{"formula": "intermetallic AuCu₈", "sg": "I4/mmm, no. 139", "xc": "EAM (force field)", "G_Hill [GPa]": 54.43, "isotropic Young's modulus in the Voigt–Reuss–Hill (VRH) scheme [GPa]": 148.2, "elastic stiffness constant C11 [GPa]": 270.2, "elastic stiffness constant C12 [GPa]": 105.5, "elastic stiffness constant C13 [GPa]": 159.7, "elastic stiffness constant C33 [GPa]": 219.2}
{"formula": "Cd₂Zn₆SeS₅Te₂", "sg": "Cm, no. 8", "xc": "PET-OMat-S (machine-learned potential)", "G_Hill [GPa]": 23.74, "isotropic Young's modulus in the Voigt–Reuss–Hill (VRH) scheme [GPa]": 62.09, "highest Γ-point phonon frequency of the simulation cell [cm⁻¹]": 281.7, "ΔH_mix relative to CdZn₃Se₃Te (Imm2) and CdZn₃S₃Te (Imm2) [meV atom⁻¹]": 0.654, "Poisson's ratio (Voigt–Reuss–Hill average)": 0.307, "longitudinal sound velocity v_l (polycrystalline) [km s⁻¹]": 4.243}
{"formula": "Y3PdCu2", "sg": "P4/mmm", "xc": "PET-OMat-S (machine-learned potential)", "G_Hill [GPa]": 28.11, "isotropic Young's modulus in the Voigt–Reuss–Hill (VRH) scheme [GPa]": 74.77, "elastic stiffness constant C11 [GPa]": 103.4, "elastic stiffness constant C12 [GPa]": 57.75, "elastic stiffness constant C13 [GPa]": 59.11, "elastic stiffness constant C33 [GPa]": 100.8}
{"formula": "HgZn₃S₃Se", "sg": "P3m1, no. 156", "xc": "PET-OMat-S (machine-learned potential)", "G_Hill [GPa]": 25.56, "isotropic Young's modulus in the Voigt–Reuss–Hill (VRH) scheme [GPa]": 67.02, "elastic stiffness constant C11 [GPa]": 91.17, "elastic stiffness constant C12 [GPa]": 43.32, "elastic stiffness constant C13 [GPa]": 37.12, "elastic stiffness constant C33 [GPa]": 117.0}
{"formula": "Cs2MgBr4", "sg": "I4/mmm", "xc": "GGA-PBEsol", "G_Hill [GPa]": 7.55, "isotropic Young's modulus in the Voigt–Reuss–Hill (VRH) scheme [GPa]": 19.78, "elastic stiffness constant C11 [GPa]": 33.72, "elastic stiffness constant C12 [GPa]": 8.47, "elastic stiffness constant C13 [GPa]": 9.63, "elastic stiffness constant C33 [GPa]": 32.83}
{"formula": "intermetallic Co₄Pd₃", "sg": "P3m1, no. 156", "xc": "MACE-MPA-0 (machine-learned potential)", "G_Hill [GPa]": 74.39, "isotropic Young's modulus in the Voigt–Reuss–Hill (VRH) scheme [GPa]": 195.3, "elastic stiffness constant C11 [GPa]": 285.3, "elastic stiffness constant C12 [GPa]": 138.5, "elastic stiffness constant C13 [GPa]": 98.16, "elastic stiffness constant C33 [GPa]": 325.3}
{"formula": "Nb5W2", "sg": "I4/mmm", "xc": "PET-OMat-S (machine-learned potential)", "G_Hill [GPa]": 28.75, "isotropic Young's modulus in the Voigt–Reuss–Hill (VRH) scheme [GPa]": 82.30, "elastic stiffness constant C11 [GPa]": 289.3, "elastic stiffness constant C12 [GPa]": 165.1, "elastic stiffness constant C13 [GPa]": 153.5, "elastic stiffness constant C33 [GPa]": 274.9}
{"formula": "intermetallic Mg₂Au₃AgHg₃", "sg": "Cm, no. 8", "xc": "MACE-MPA-0 (machine-learned potential)", "G_Hill [GPa]": 12.80, "isotropic Young's modulus in the Voigt–Reuss–Hill (VRH) scheme [GPa]": 36.02, "highest Γ-point phonon frequency of the simulation cell [cm⁻¹]": 191.9, "Poisson's ratio (Voigt–Reuss–Hill average)": 0.408, "longitudinal sound velocity v_l (polycrystalline) [km s⁻¹]": 2.539, "polycrystalline transverse sound velocity [km s⁻¹]": 1.003}
{"formula": "intermetallic FeCo₅Ga₄", "sg": "P4/mmm, no. 123", "xc": "PET-OMat-S (machine-learned potential)", "G_Hill [GPa]": 67.70, "isotropic Young's modulus in the Voigt–Reuss–Hill (VRH) scheme [GPa]": 179.6, "elastic stiffness constant C11 [GPa]": 220.7, "elastic stiffness constant C12 [GPa]": 149.8, "elastic stiffness constant C13 [GPa]": 149.1, "elastic stiffness constant C33 [GPa]": 215.3}
{"formula": "barium strontium antimonide (Ba₂SrSb₂)", "sg": "P-3m1, no. 164", "xc": "SevenNet-0 (machine-learned potential)", "G_Hill [GPa]": 6.09, "isotropic Young's modulus in the Voigt–Reuss–Hill (VRH) scheme [GPa]": 16.81, "elastic stiffness constant C11 [GPa]": 31.47, "elastic stiffness constant C12 [GPa]": 21.43, "elastic stiffness constant C13 [GPa]": 18.02, "elastic stiffness constant C33 [GPa]": 32.59}
{"formula": "intermetallic AuAg₄Zn₄", "sg": "I4/mmm, no. 139", "xc": "SevenNet-0 (machine-learned potential)", "G_Hill [GPa]": 7.72, "isotropic Young's modulus in the Voigt–Reuss–Hill (VRH) scheme [GPa]": 22.52, "elastic stiffness constant C11 [GPa]": 105.0, "elastic stiffness constant C12 [GPa]": 86.47, "elastic stiffness constant C13 [GPa]": 84.33, "elastic stiffness constant C33 [GPa]": 90.19}
{"formula": "CsMoTeO₆", "sg": "P312, no. 149", "xc": "PET-OMat-S (machine-learned potential)", "G_Hill [GPa]": 15.28, "isotropic Young's modulus in the Voigt–Reuss–Hill (VRH) scheme [GPa]": 41.32, "elastic stiffness constant C11 [GPa]": 118.4, "elastic stiffness constant C12 [GPa]": 90.59, "elastic stiffness constant C13 [GPa]": 14.42, "elastic stiffness constant C33 [GPa]": 42.43}